crystal	symmetry	system	functional	remark	result
the gas-phase dissociation SiCl3(StBu) → SiCl2(StBu) + Cl	-	-	ωB97M-V//ωB97X-D3(BJ)	not checked against measurements	0 K bond dissociation energy 4.69 eV
5-atom Ti cluster on clean Si(100), p(2×2) asymmetric-dimer reconstruction	-	lowest total energy among the structures sampled, no cluster-surface reaction	r2SCAN+rVV10	this method missed its lab check; may include a change of the surface itself; an atom lies within the surface; a larger cell may hold a lower, longer shape; rests on an intact structure that is metastable against reacting with the surface; the flat form isn't level	single-atom removal energy, referenced to an isolated adatom on the surface -0.27 eV
OH-terminated amorphous Al$_{2}$O$_{3}$ (7.2 OH nm⁻²)	-	C atom (bonded to H and 2 C) of intact adsorbed hexafluoroacetylacetone (enol), at a coverage of 0.90/nm²	HSE06 ΔSCF on r2SCAN+rVV10 geometries	its lab check passed, but had no case like this; one small patch, and a learned potential made the glass; the surface is metastable, as it has a lower form; less sure, as electrons probably drifted into a level that the hole pulls down	C 1s XPS peak position on a binding-energy scale zeroed at the adsorbate-free surface's vacuum level and calibrated with one measured line 290.63 eV
cubic PdAl$_{2}$	Fm$\bar{3}$m, no. 225	-	r2SCAN+rVV10//rev-vdW-DF2	counts from a falsely ferromagnetic state of an element	enthalpy of formation at 298 K (harmonic approximation) -0.612 eV per atom
rhombohedral indium gallium zinc oxide	R3m, no. 160	Y at the In position (YIn)	r2SCAN	-	r$_{min}$(Y–O), charge state q = 0 2.26 Å; displacement of Y from the lattice site in charge state 0 0.16 Å
gas-phase electron–AsOF collision process yielding the AsF⁺ fragment ion, a neutral O atom and 2 free electrons	-	-	ωB97M-V//ωB97X-D3(BJ)	not checked against measurements	thermodynamic threshold energy at 0 K 14.70 eV
hexagonal cadmium sulfide	P6$_{3}$mc, no. 186	1/3[$\bar{1}$2$\bar{1}$0](10$\bar{1}$0) slip, interplanar spacing at the slip plane 2.36 Å, 2% biaxial compressive strain in the slip plane	r2SCAN	not checked against measurements	γ$_{usf}$ with in-plane atomic positions held fixed and relaxation along the plane normal 470 mJ/m²; position of the unstable stacking fault as a fraction of the slip vector (normal relaxation only) 0.5; peak restoring shear stress from the GSFE curve, normal-only relaxation 3.84 GPa
Al	Fm-3m	(310) surface, 15.8 Å slab, relaxed in the 1×1 cell, cut between atomic planes 0.63 Å apart, for the outermost Al atom	r2SCAN	-	outward displacement from the ideal bulk position -0.12 Å; in-plane displacement from the bulk position 0.05 Å; QTAIM atomic charge -0.06 e; shortest Al-Al interatomic distance 2.741 Å
gas-phase reaction H2O + Si(CH3)(OSiH3)3 → CH4 + Si(OH)(OSiH3)3	-	second reactant: a molecular model of a methyl; surface modeled: a low-k organosilicate	PBE0-D3(BJ)//ωB97X-D3(BJ)	not checked against measurements	Δ‡H at 298 K (singlet PES, referenced to separated reactants) 162.4 kJ/mol
amorphous SiO$_{2}$ with 4.1 Si-CH$_{3}$ groups/nm²	-	O atom (bonded to C and Hf, and to Si of the surface) of intact adsorbed Hf(OMe)4, at a coverage of 0.69/nm²	r2SCAN ΔSCF on r2SCAN+rVV10 geometries	not checked against measurements; one small patch, and a learned potential made the glass	O 1s core-electron binding energy shift (ΔCEBE) relative to O bonded to both C and Hf in gas-phase tetramethoxyhafnium 0.91 eV; initial-state part of the O 1s shift (relative to O bonded to C and Hf in gaseous Hf(OMe)4) 1.67 eV; final-state (screening) part of the O 1s shift (relative to O bonded to C and Hf in gaseous Hf(OMe)4) -0.76 eV
gas-phase reaction TeH(NiPr2) → TeH2 + iPrN=CMe2	-	-	CCSD(T)//PBE0-D3(BJ)	not checked against measurements	reaction enthalpy ΔH$_{r}$ at T = 298 K 12.6 kJ/mol
amorphous In-Ga-Zn-O (In:Ga:Zn = 1:2:1)	-	Ga atom (neighbours O at 1.81, 1.84 and 1.85 Å; H at 1.74 Å; nearest metal In at 3.04 Å; 1.74 Å from the defect) at an O vacancy holding one H (charge +1; as H on metal; the missing O was bonded to 1 In and 2 Ga; nearest metals Ga at 1.9 Å, In at 2.0 Å, Ga at 2.9 Å, In at 3.1 Å and Zn at 3.3 Å)	HSE06 ΔSCF on r2SCAN geometries	not checked against measurements; a learned potential made the glass; includes a lasting rearrangement of the glass; without the cell's charged background, about 0.2 eV higher per unit of positive charge	Ga 2p BE shift vs. mean Ga BE of the defect-free film 0.18 eV
amorphous In-Ga-Zn oxide (In:Ga:Zn = 4:1:1)	-	In atom (bonded to 6 O; 3.96 Å from the defect) at an O vacancy holding one H (charge +1; as H on metal; the missing O was bonded to 2 In and 2 Ga; nearest metals Ga at 1.8 Å, Ga at 2.0 Å, In at 2.3 Å, In at 2.4 Å and Ga at 3.4 Å)	HSE06 on r2SCAN geometries	such values missed their lab check, which had only other elements; a learned potential made the glass	¹¹⁵In quadrupolar coupling constant C_Q 219 MHz
reaction C2H2* → 2 CH* on Mo/Si-terminated tetragonal MoSi2(110)	-	-	harmonic transition-state theory on r2SCAN+rVV10//rev-vdW-DF2	the same calculation in rev-vdW-DF2 missed its lab check on barriers	log10 k$_{f}$(200 °C) in s⁻¹ -3.8; log10 k$_{f}$(300 °C) in s⁻¹ -0.8; log10 k$_{f}$(400 °C) in s⁻¹ 1.3; log10 of the backward rate constant in site⁻¹ s⁻¹ at 300 °C and unit coverages -10.9; log10 of the probability of reaction per surface impingement from the gas at 300 °C 0.0
a-GaZnO (Ga:Zn = 5:1)	-	O atom (neighbours Ga at 1.84 Å (which has 5 O), Ga at 1.84 Å (4 O), Ga at 2.07 Å (4 O); 2.46 Å from the defect) at an O vacancy holding one H (charge -1; as H on metal; the missing O was bonded to 3 Ga; nearest metals Ga at 1.5 Å, Ga at 1.7 Å, Ga at 1.9 Å, Ga at 3.3 Å and Ga at 3.5 Å)	HSE06 ΔSCF on r2SCAN geometries	not checked against measurements; a learned potential made the glass; metals trap two of the electrons, and in HSE06 such forms are almost never as stable as charge +1; without the cell's charged background, about 0.2 eV higher per unit of positive charge	O 1s BE shift vs. mean O BE of the defect-free film -0.38 eV
bare W(110) surface	-	tricarbonyl(trimethylenemethane)ruthenium adsorbed, surface cell area 1.13 nm²	transition-state theory on optB88-vdW//r2SCAN+rVV10	not checked against measurements; the adsorbed molecule has a nearly broken bond	k$_{B}$ T² d ln k$_{des}$/dT for molecular desorption at 250 °C 5.09 eV; log10(k$_{des}$/s⁻¹) for molecular desorption at 150 °C -39.9; log10(k$_{des}$/s⁻¹) for molecular desorption at 250 °C -28.3; log10(k$_{des}$/s⁻¹) for molecular desorption at 350 °C -20.4; log10(k$_{des}$/s⁻¹) for molecular desorption at 450 °C -14.8